First-principles data

Compound; Symmetry; System; Theory; Theoretical smallest direct gap [eV]; expt.
Tl2PdHgCl6; C2/m; applied [001]–[010] shear of +4.5%; r2SCAN meta-GGA; 1.751; -
YSF; Pnma; -2% biaxial strain in the (001) plane; DFT (PBEsol); 3.340; -
rock-salt zinc(II) oxide; -; -; DD-RSH-CAM; 4.613; ZnO (wurtzite, P63mc): band gap 3.2 eV
NaLi2BiI6; R3; under biaxial strain of +1.5% in the (0001) plane; DFT-LDA; 2.565; -
Sr4Zr3PbO12; Im-3m; in the unit cell of Ba4Zr3PbO12; GW (G0W0@HSE06); 4.292; -
MgSnO3; R-3c; -; DFT (PBEsol); 2.224; -
GaBP2; R3m; -; HSE03; 1.920; -
FrBrCl; C2/m; pressurized to 1 GPa; DFT (PBEsol); 2.466; -